Computed values

BEEF-vdW run on Rb2SbF5 (Cmcm) finished: conduction-band effective mass = 1.11 m_0
hybrid DFT (HSE06) run on Sc2N (P-3m1) finished: near-Fermi-level density of states (DOS, window half-width ≈ 0.2 eV) = 0.674 states/eV per atom, Fermi velocity averaged over the Fermi surface = 3.144 10⁵ m/s, single-crystal elastic constant C11 = 243.5 GPa, single-crystal elastic constant C12 = 68.31 GPa, single-crystal elastic constant C13 = 32.08 GPa, single-crystal elastic constant C33 = 218.8 GPa
DFT (PBEsol) run on alpha-RuP4 (P21/c) finished: Hill shear modulus = 108.1 GPa, Young's modulus E in the Hill approximation = 266.0 GPa, ν_VRH = 0.231, longitudinal sound velocity vl (polycrystalline) = 7.921 km/s, transverse wave speed cT in a polycrystalline solid = 4.686 km/s
DFT (r2SCAN) run on YCu2GeSi (I4mm) finished: ΔEf = -0.60 eV/atom